Within r2SCAN+rVV10, Pb3Bi4Te6 [R-3m] is found to have a density of 8.20 g cm⁻³, an energy above the convex hull of competing phases of 8 meV/atom, an energy of cohesion of 2.96 eV/atom and an electronic density of states at the Fermi level N(E$_F$) of 0.02 per eV per atom. Within r2SCAN+rVV10, trigonal CrIn$_2$Te$_4$ [P-3m1] is found to have a density of 5.71 g cm⁻³, an energy above the convex hull of competing phases of 38 meV/atom, an energy of cohesion of 3.12 eV/atom and an electronic density of states at the Fermi level N(E$_F$) of 0.30 per eV per atom. tetragonal tantalum(V) oxide (Ta$_2$O$_5$) [I-4m2] was studied in r²SCAN, where its density equals 7.55 g cm⁻³, its energy above the convex hull of competing phases equals 61 meV/atom and its energy of cohesion equals 7.33 eV/atom. Experiment gives Ta2O5 (rhombic) a density of 8.2 g/cm³ and a cohesive energy of 7.1745 eV per atom (0 K). triclinic KRu$_{11}$O$_{47}$I [P1] was studied in optB86b-vdW, where its density equals 3.54 g cm⁻³. TaPt5Al [P4/mmm] was studied in r²SCAN, where its density equals 17.76 g cm⁻³, its energy above the convex hull of competing phases equals 2 meV/atom, its energy of cohesion equals 6.51 eV/atom and its electronic density of states at the Fermi level N(E$_F$) equals 0.20 per eV per atom. 1T-tantalum(IV) selenide was studied in r2SCAN+D4, where its density equals 8.35 g cm⁻³ and its electronic density of states at the Fermi level N(E$_F$) equals 0.54 per eV per atom. In the lab, it shows a density of 8.569 g/cm³ (1T). Within r²SCAN, Ta8SbSe [P4mm] is found to have a density of 14.18 g cm⁻³, an energy of cohesion of 7.06 eV/atom and an electronic density of states at the Fermi level N(E$_F$) of 0.719 per eV per atom. trigonal PaCsAs$_2$ [P-3m1] was studied in r²SCAN, where its density equals 6.30 g cm⁻³, its energy above the convex hull of competing phases equals 46 meV/atom and its energy of cohesion equals 4.16 eV/atom. Within rev-vdW-DF2, orthorhombic Zr$_3$CsTe$_2$ [Cmcm] is found to have a density of 6.41 g cm⁻³, an energy above the convex hull of competing phases of 41 meV/atom and an electronic density of states at the Fermi level N(E$_F$) of 0.60 per eV per atom. rhombohedral Hf$_3$KN$_4$ [R-3m] was studied in r²SCAN, where its density equals 9.87 g cm⁻³, its energy above the convex hull of competing phases equals 27 meV/atom, its energy of cohesion equals 6.55 eV/atom and its electronic density of states at the Fermi level N(E$_F$) equals 0.15 per eV per atom. Within r²SCAN, YIrGe [Pnma] is found to have a density of 10.49 g cm⁻³, an energy of cohesion of 6.06 eV/atom and an electronic density of states at the Fermi level N(E$_F$) of 0.321 per eV per atom. Within r²SCAN, Ti3SnN2 [P63/mmc] is found to have a density of 6.37 g cm⁻³, an energy above the convex hull of competing phases of 33 meV/atom, an energy of cohesion of 5.88 eV/atom and an electronic density of states at the Fermi level N(E$_F$) of 0.60 per eV per atom. monoclinic VAl$_2$Li$_2$O$_5$ [P2/c] was studied in r2SCAN+U, where its density equals 3.91 g cm⁻³ and its energy above the convex hull of competing phases equals 26 meV/atom. cubic AcSCl [F-43m] was studied in r²SCAN, where its density equals 5.56 g cm⁻³, its energy above the convex hull of competing phases equals 26 meV/atom and its energy of cohesion equals 5.27 eV/atom. monoclinic Mo$_2$Nb$_2$O$_{11}$ [P2$_1$/c] was studied in r²SCAN, where its density equals 4.34 g cm⁻³, its energy above the convex hull of competing phases equals 11 meV/atom and its energy of cohesion equals 6.14 eV/atom. Within r²SCAN, tetragonal ThB$_2$C$_2$ [P4/mbm] is found to have a density of 8.28 g cm⁻³, an energy above the convex hull of competing phases of 21 meV/atom, an energy of cohesion of 7.16 eV/atom and an electronic density of states at the Fermi level N(E$_F$) of 0.21 per eV per atom.